Simulation summary

Q: What does r2SCAN ΔSCF give for a S–In defect pair (S_{O}–In_{Hf}) in monoclinic HfO2 (charge +3, on the O site with 4 Hf at 2.14 to 2.25 Å, atom: In with 6 O at 2.04 to 2.46 Å and 1 S at 2.59 Å, part of the defect) (remark: such values missed their lab check, which had only other elements)?
A: The In 3d core-level binding energy shift relative to substitutional In on the Hf site in charge state -1 is 0.88 eV, the initial-state In 3d binding-energy shift with respect to the In_Hf defect with charge -1 is 1.07 eV and the final-state contribution to the In 3d core-level shift relative to In on the Hf site in charge state -1 is -0.19 eV.

Task: estimate the DFT-r2SCAN result for F occupying the oxygen site in amorphous 4:2:3 In-Ga-Zn oxide (original O-site coordination: 1 Ga + 2 In at 1.85, 2.09 and 2.14 Å, respectively) (remark: a learned potential made the glass; not checked against measurements; one site in one model).
Answer: Fermi level, counted upwards from the conduction band minimum, at which the ion takes two electrons and parts into a neutral O vacancy and a distant ion (charge +1) 1.08 eV

Q: What does HISS give for a substitutional Se impurity at the O site (Se_{O}) in wurtzite ZnO (total spin moment of 0 μB in the +2 charge state and 1 μB in the +1 charge state) (remark: this method missed its lab check)?
A: The (+2/+1) charge transition level above the VBM is 0.74 eV and the (+2/+1) charge transition level below the CBM is 2.72 eV.

Task: estimate the r2SCAN-D4//ωB97X-D3(BJ) result for the gas-phase dissociative ionization e⁻ + V(NtBu)Cl3 → VCl3 + NtBu⁺ (rearranged) + 2 e⁻ (remark: not checked against measurements; the double hybrid and the other functionals disagree).
Answer: reaction threshold energy from thermochemistry at 0 K 10.11 eV

Task: estimate the rev-vdW-DF2 result for an interstitial F atom beneath the Al3Ti(110) surface with Al termination (F coverage of 1.4 atoms/nm², most favorable site at most 2.15 Å beneath the surface).
Answer: largest shift in a host atom's position 1.06 Å and host deformation energy 0.82 eV

Q: What does DFT-HSE06 give for a substitutional Pt impurity at the W site (Pt_{W}) in O3 W1 [#14]?
A: The zero-phonon transition energy for electron capture by the q = -1 defect is 1.64 eV, the relaxation energy for electron capture in charge state -1 is 1.36 eV, the average phonon energy for electron capture in charge state -1 is 50 meV, the lower-bound estimate of the Huang–Rhys parameter S for electron trapping in charge state -1 is 27.3 and the classical CC-diagram barrier to nonradiative electron trapping by a defect of charge -1 is 0.01 eV.

Q: What does DFT-HSE06 give for a Ti–Ge defect pair (Ti_{Zr}–Ge_{Zr}) in monoclinic ZrO2 [#14] (charge +1, spin 1/2, about C1 symmetry, nucleus: Ti with 7 O at 1.84 to 2.44 Å, part of the defect, 2.02 Å from the atom with the most spin) (remark: transition-metal guests' couplings missed their lab check; a lower, rearranged state exists)?
A: The ⁴⁷Ti Fermi contact term a_iso is 4.26 MHz and the dipolar hyperfine constant T for ⁴⁷Ti (A∥ = a_iso + 2T) is -0.32 MHz.

Task: estimate the DD-RSH-CAM result for a substitutional H impurity at the As site (H_{As}) in Al4 As1 Sb3 [#215] (alloy with ordered site occupancies).
Answer: distance between H and its nearest neighbor Al in the -2 charge state 1.64 Å and off-center displacement of H (charge state -2) 1.22 Å

Task: estimate the optB88-vdW//rev-vdW-DF2 result for the BF3 adsorbate on Pt(111) (remark: the same calculation in rev-vdW-DF2 missed its lab check on binding energies).
Answer: ΔG of adsorption at 200 °C and a pressure of 10 Pa, harmonic adsorbate model 0.76 eV, ΔG of adsorption at 300 °C and a pressure of 10 Pa, harmonic adsorbate model 0.96 eV and ΔG of adsorption at 400 °C and a pressure of 10 Pa, harmonic adsorbate model 1.15 eV

Task: estimate the HSE06-D3(BJ) on r2SCAN+rVV10 geometries result for the AbC AbC-stacked ZrSSe/ZrSe2 heterobilayer with ZrSSe on top, ordered Se-Zr-S from the bottom (registry given bottom first, anions in caps, strained to a shared lattice constant a) (remark: not checked against measurements).
Answer: potential step ΔV (upper minus lower vacuum) 77.2 mV

Task: estimate the one-shot HSE06 on r2SCAN+rVV10 orbitals and geometries result for a free-standing rock-salt (Fm-3m) MgO(100) slab with 8 cation layers ((2×2) surface cell of 35 Å², 4 HF adsorbed per side) (remark: not checked against measurements; sensitive to the arrangement of H).
Answer: change in ionization potential relative to the bare film (from the bulk VBM, averaged over both surfaces) 0.02 eV

Q: What does B2GP-PLYP-D3(BJ)//ωB97X-D3(BJ) give for the gas-phase dissociation Mg(OH)(dmap) → Mg(OH) + dmap (dmap: 1-dimethylamino-2-propoxo) (remark: not checked against measurements)?
A: The ΔE_diss(0 K) is 5.00 eV.

Q: What does DFT-r2SCAN give for Pd at a Σ = 19 (116)[1-10] symmetric tilt GB in body-centred cubic Mo (Mo substitutional site, 1.6 Å off the boundary plane, 1 solute/0.61 nm²) (remark: this method missed its lab check)?
A: The segregation energy relative to a substitutional site in bulk Mo (negative = favorable segregation) is -1.05 eV.

Q: What does HSE06 ΔSCF on r2SCAN+rVV10 geometries give for an O atom (in C4H10GaO3; bonded to 2 O; accepting an H bond from O) of the adsorbed product of the step O-GaEt2* + O3 → O-GaEt(CH2CH2-OOOH)* (earlier: GaEt3 binds at O-H and loses Et as C2H6) on hydroxylated β-Ga2O3(010) surface with 5.8 terminal and 5.8 bridging OH groups per nm² (coverage = 0.73/nm2) (remark: its lab check passed, but had no case like this; the product may have lower forms; less sure, as electrons probably drifted into a level that the hole pulls down)?
A: The O 1s core ionization energy (relative to the vacuum level of the surface with no adsorbate, calibrated using one experimental peak) is 540.23 eV and the O 1s BE shift from the substrate signal is 4.47 eV.

Q: What does one-shot HSE06 on r2SCAN+rVV10 orbitals and geometries give for a free-standing (11-20) film of hexagonal La2O3, space group P-3m1, 7 cation layers thick (indices in the a, b, c = 3.9, 3.9, 6.1 Å setting, adsorbate-free) (remark: this method missed its lab check; the k-mesh can miss a band edge)?
A: The bulk-referenced ionization potential (average of the two surfaces) is 5.08 eV.

Q: What does PBEsol on r2SCAN geometries give for a substitutional Ge impurity at the Zr site (Ge_{Zr}) in N1 Zr1 [#225] (chemical potentials bounded by the elemental phases or spontaneous vacancy formation, competing compounds not considered) (remark: not checked against measurements)?
A: The solution energy of Ge under Zr-rich conditions, relative to bulk Ge is 4.89 eV and the solution energy of Ge under N-rich conditions, relative to bulk Ge is 1.91 eV.

Task: estimate the HSE06 on r2SCAN geometries result for SrTiO3 in the cubic Pm-3m structure with 12.5% of the Ti atoms replaced by Hf (2.1×10²¹ cm⁻³) (neutral dopants on a regular lattice, r2SCAN cell of the dopant-free crystal, SOC off) (remark: not checked against measurements; forms that distort the whole host were lower).
Answer: dopant scattering strength for electrons 0.09 eV from the band edge at scattering vector 0.80 Å⁻¹, as rms matrix element times cell volume 85 eV Å³

Q: What does DFT-HSE06 give for a F–Mn defect pair (F_{i}–Mn_{Ga}) in wurtzite GaN [#186] (charge -1, spin 2, about Cs symmetry, nucleus: Mn with 1 F at 1.82 Å and 4 N at 1.95 to 2.08 Å, part of the defect and with the most spin) (remark: transition-metal guests' couplings missed their lab check; the orbital term is left out, and may be large)?
A: The ⁵⁵Mn Fermi contact parameter is -103 MHz and the A_aniso(⁵⁵Mn) (A∥ = A_iso + 2A_aniso) is -31.0 MHz.

Task: estimate the harmonic transition-state theory on optB88-vdW//rev-vdW-DF2 result for the reaction H2* → 2 H* on Al/Rh-terminated RhAl(110) precovered with 13.8 H per nm² (1.01 nm² of surface per periodic cell) (remark: the same calculation in rev-vdW-DF2 missed its lab check on clean surfaces' barriers; getting through the layer probably has a higher barrier).
Answer: log10(k_f/s⁻¹) at 200 °C 6.7, log10(k_f/s⁻¹) at 300 °C 7.2, log10(k_f/s⁻¹) at 400 °C 7.6, 300 °C reverse rate constant per site at unit coverages, log10(k/s⁻¹) 11.5 and log10 of the reactive sticking coefficient at 300 °C, neglecting site blocking by the layer -4.0

Task: estimate the r2SCAN ΔSCF on r2SCAN+rVV10 geometries result for a Si atom (bonded to 3 Cl and Si) of intact adsorbed Si2Cl6 on clean (100) surface of germanium with p(2×2) ordering of buckled dimers (coverage = 0.78/nm2) (remark: its lab check passed, but had no case like this; at best metastable, as a reacted form is lower).
Answer: Si 2p3/2 core ionization energy (relative to the vacuum level of the surface with no adsorbate, calibrated using one experimental peak) 106.70 eV

Task: estimate the harmonic transition-state theory on optB88-vdW//rev-vdW-DF2 result for W(CH3)6* → W(CH3)5* + CH3* on tetragonal WSi2(112) (Si-terminated) with 6.4 Cl/nm² preadsorbed (1.24 nm² of surface per periodic cell) (remark: the same calculation in rev-vdW-DF2 missed its lab check on clean surfaces' barriers; the layer has a lower arrangement that the search missed; the surface itself rearranges; the layer rearranges into a higher form than its reference, and a lower one may exist; may include a further rebuilding of the surface; any barrier to entering the layer is left out; no saddle, as the path falls straight to the products; may be too fast, as any rise to the separated fragments isn't counted; further bonds break past the saddle).
Answer: log10 of the reactive sticking coefficient at 300 °C, neglecting site blocking by the layer -0.3

Q: What does rev-vdW-DF2//r2SCAN+rVV10 give for the removal of one surface atom as IrI3(g) on initially bare Ir(100), after adsorbing 6.8 I per nm² (1.18 nm² cell) (remark: not checked against measurements; an upper bound)?
A: The energy cost of removal at the easiest site found, with any ligands abstracted from the surface is 7.32 eV.

Task: estimate the RPBE//rev-vdW-DF2 result for the reaction SiH2Cl2* → SiHCl2* + H* on Si-terminated PtSi(011) (axes b < a < c) precovered with 5.1 F per nm² (1.58 nm² of surface per periodic cell).
Answer: reverse activation barrier from the separately adsorbed products 0.36 eV

Task: estimate the r2SCAN+rVV10 on r2SCAN geometries result for Ru interstitial in a-La2Hf2O7 (in charge state 0, mean value across supercells) (remark: not checked against measurements; a learned potential made the glass).
Answer: ΔE‡ for 10 Å migration from the lowest-energy site 2.48 eV

Q: What does rev-vdW-DF2 give for an ordered monolayer of the amine C18H39N (R-NH2 → RNH2*, R = octadecyl) on bare Ni(111) (5.5 molecules per nm², 2 per cell) (remark: this kind of calculation missed its lab check; such changes were mostly too negative)?
A: The ΔWF upon coating is -3.41 eV.

Q: What does HSE06 on r2SCAN+rVV10 geometries give for wurtzite ZnO with Be on 25% of the cation sites ((0001) film at -3% biaxial strain, one quasi-random Zn36Be12O48 cell, uniform polarization reversal through the layered hexagonal structure) (remark: not checked against measurements; the band's highest image may be no saddle)?
A: The polarisation switching barrier is 271.4 meV per formula unit.

Task: estimate the LAK ΔSCF on r2SCAN geometries result for an In atom (neighbours O at 2.14, 2.15, 2.16, 2.18 and 2.34 Å; H at 1.96 Å; nearest metal In at 3.25 Å; 1.96 Å from the defect) at an O vacancy holding two H (charge +2; as one H on metal and a hydroxyl; the missing O was bonded to 4 In; nearest metals In at 2.1 Å, In at 2.1 Å, In at 2.4 Å, In at 2.6 Å and In at 3.5 Å) in non-crystalline In2O3 (remark: not checked against measurements; a learned potential made the glass; without the cell's charged background, about 0.2 eV higher per unit of positive charge).
Answer: In 3d binding energy relative to the average for indium in the defect-free film 0.32 eV

Task: estimate the DFT-HSE06 result for a C vacancy near the interface of SiO2 on 4H-SiC(1-100) (5.6 Å into the 4H-SiC from interface 2, at a site bonded to 4 Si) (remark: one site in one model; this method missed its lab check).
Answer: E_vert(+1 → 0) − E_V in 4H-SiC 2.35 eV, reorganization energy in the final charge state, q = +1 → 0 0.67 eV, E_vert(0 → +1) − E_V in 4H-SiC 0.94 eV, reorganization energy in the final charge state, q = 0 → +1 0.74 eV and mass-weighted distortion ΔQ (+1/0) 2.4 amu^½ Å

Q: What does DFT-HSE06 give for a N–Cl defect pair (N_{i}–Cl_{C}) in 4H-SiC (most favourable atomic arrangement for each defect charge) (remark: not checked against measurements)?
A: The formation energy at +2% (001) biaxial strain relative to the unstrained crystal, charge state -1, Fermi level at the valence band maximum is -1255 meV.

Task: estimate the LAK on r2SCAN geometries result for an In atom (bonded to 5 O; to 6 O without the defect; 3.55 Å from the defect) at interstitial H (charge -1; as a hydroxyl; nearest metals Zn at 2.5 Å, In at 2.7 Å, Zn at 2.7 Å, Zn at 2.8 Å and In at 3.1 Å) in amorphous indium gallium zinc oxide with an atomic ratio of In:Ga:Zn = 2:1:3 (remark: such values missed their lab check, which had only other elements; a learned potential made the glass; metals trap two of the electrons, and in HSE06 such forms are almost never as stable as charge +1; includes a lasting rearrangement of the glass; the sign means little, as η is near 1).
Answer: ¹¹⁵In nuclear quadrupole coupling constant (C_Q) -219 MHz

Q: What does r2SCAN+rVV10 give for a gain peak (mostly the N-H stretch of weakly hydrogen-bonded NH bonded to three Al; the higher in wavenumber of 2 such) in the infrared difference spectrum (after less before, reacting groups only, field normal to the surface, 20 cm-1 line width) of the step O-H* + MoO2Cl2 → O-MoO2Cl* + HCl on saturated AlN(10-10) with one Al–OH bond per topmost Al and one N–H bond per topmost N (cell covering 0.9 square nanometres) (remark: the product may have lower forms)?
A: The wave number (harmonic) is 3384 cm-1.

Task: estimate the transition-state theory with Eckart tunneling on ωB97M-V//ωB97X-D3(BJ) (ωB97X-V for some structures) result for the gas-phase ligand exchange Ru(acac)2(CO)2 + SiH2I2 → Ru(acac)I(CO)2 + SiH2IOC(CH3)(CHC(CH3)(O)) (acac: acetylacetonate) (remark: not checked against measurements).
Answer: log₁₀ of the rate coefficient in cm³ molecule⁻¹ s⁻¹ at 100 °C in the high-pressure limit -24.6, log₁₀ of the rate coefficient in cm³ molecule⁻¹ s⁻¹ at 200 °C in the high-pressure limit -22.8, log₁₀ of the rate coefficient in cm³ molecule⁻¹ s⁻¹ at 300 °C in the high-pressure limit -21.6 and log₁₀ of the rate coefficient in cm³ molecule⁻¹ s⁻¹ at 400 °C in the high-pressure limit -20.8